Calculated properties

amorphous Al₂O₃ with 7.2 OH/nm², reaction O-H* + Si3H8 → O-SiH(SiH3)2* + H2, surface cell area 1.11 nm², p = 10 Pa | transition-state theory on r2SCAN+rVV10 (remark: this method missed its lab check on sticking probabilities; a higher saddle may lie on the way; includes a surface proton's move; one patch of a glass that a learned potential made; other bonds change too; the slab has a lower form) | Arrhenius activation energy of the reaction from the adsorbed state (250 °C): 0.81 eV | log10 of the prefactor of the reaction from the adsorbed state in s⁻¹ (250 °C): 11.4 | log10 of the rate constant of the reaction from the adsorbed state in s⁻¹ (250 °C): 3.6
hydrolysis of the Ge–H bond in the germanium cluster model GeH(GeH₃)₂–H in aqueous solution, no further explicit waters, etchant at 1 mol/L, direct path with no adduct | r2SCAN-D4/SMD//B3LYP-D4 (remark: this method missed its lab check; ωB97M-V's barriers for Ge and SiGe are far above those from measured etch rates) | Gibbs energy barrier at 25 °C (largest rise from the reactants or any minimum reached first): 201.3 kJ/mol | log10 of the Eyring rate per bond in s⁻¹ (25 °C, in pure water): -22.5
gas-phase reaction GaMe2Cl + HF → GaMe2F + HCl | transition-state theory on CCSD(T)//PBE0-D3(BJ) (remark: not checked against measurements; the saddle lies below the separated products; the reactants first form a complex; the barrier from the reactants' complex may be much higher) | log10 of the rate per molecule in s⁻¹ under 100 Pa of the co-reactant (200 °C): 2.4 | log10 of the rate per molecule in s⁻¹ under 100 Pa of the co-reactant (300 °C): 2.5 | log10 of the rate per molecule in s⁻¹ under 100 Pa of the co-reactant (400 °C): 2.5
SiMeCl3 adsorbed on Ir(111), with a quarter layer of O in fcc hollows (2×2), coverage 0.98 per nm², reacted: split into SiCH3Cl2 (on Ir and O) and Cl (on Ir), 1 Si-Cl bond opened | vdW-DF2 (remark: not checked against measurements; other products may be lower) | reactive adsorption energy from the gas (negative if exothermic): -1.22 eV
O-O dimer formed by self-trapped holes (peroxide, defect charge +2) in an amorphous oxide with cation ratio In:Ga:Zn = 1:4:1, on atoms up to a few Å from a valence-band-edge O atom initially bound to Ga at 1.82 and 1.91 Å and to In at 2.10 Å | HSE06 (relaxed in HSE06) (remark: a learned potential made the glass; not checked against measurements, and a related check on crystals missed; one site in one model; includes a lasting rearrangement of the glass) | transition level below conduction band (+2/0): 1.96 eV | transition level below conduction band (+2/+1): 1.48 eV | transition level above valence band (+2/0): 1.10 eV | transition level above valence band (+2/+1): 1.59 eV
amorphous SiO₂ with 4.1 OH/nm², reaction Ru(dmbd)(CO)3 → Ru(dmbd)(CO)2* + CO (Ru(dmbd)(CO)3 = tricarbonyl(2,3-dimethylbutadiene)ruthenium) at a full inhibitor layer of trimethoxy(propyl)silane (bound by Si(nPr)(OMe)3 + H* → SiC5H13O2* + CH4O; 2.8 per nm²), surface cell area 1.45 nm², p = 10 Pa | transition-state theory on optB88-vdW//r2SCAN+rVV10 (remark: not checked against measurements; from a constrained structure, not a true saddle; one patch of a glass that a learned potential made; the slab has a lower form; with estimated vibrations) | log10 of the rate constant of the reaction from the adsorbed state in s⁻¹ (250 °C): -36.6
hydroxylated MgO(111), with 13.1 bridging OH per nm², band of the Mo-O stretch of O bonded to three Mg and Mo (mixed with the skeletal bend at Mg bonded to six O; one mode per cell) at the reacting site after the step O-H* + MoO2Cl2 → O-MoO2Cl* + HCl, supercell cross-section 0.9 nm² | r2SCAN+rVV10 (remark: not checked against measurements; the product may have lower forms) | infrared intensity (per cell, field normal to the surface): 110 km/mol
Al3Zr (Pm-3m) | r2SCAN + defect scattering theory (remark: not checked against measurements; this defect holds the excess only above a site fraction of about 4e-04 at 400 °C) | residual resistivity per at.% of excess Zr (dilute limit, with Zr on Al's site as the compensating defect): 18.4 μΩ cm